First-principles data

With DFT (r2SCAN), we obtain for Hf_i near the m-HfO2(001)/a-SiO2 interface (1.1 Å inside a-SiO2 from interface 2, O coordination number 5 (q = +4) and 6 (q = -2)) (remark: one site in one model; one charge is only metastable; includes a wider rearrangement of the stack; the defect moves or rebonds away from this site; the same calculation in HSE06 missed its lab check) a transition level above valence band of monoclinic HfO2 (0/-1) of 4.92 eV, a transition level above valence band of monoclinic HfO2 (0/-2) of 4.81 eV and a transition level above valence band of monoclinic HfO2 (-1/-2) of 4.70 eV.